Simulation summary

Zn2SO (space group P-4m2, No. 115) by r2SCAN meta-GGA (remark: doubtful: it includes the strain energy of another functional's geometry) → alloy formation enthalpy from the F-43m parent compounds ZnO and ZnS 107.5 meV atom⁻¹
Zn4SO3 (space group P-43m, No. 215) by r2SCAN meta-GGA (remark: doubtful: it includes the strain energy of another functional's geometry) → alloy formation enthalpy from the F-43m parent compounds ZnO and ZnS 86.22 meV atom⁻¹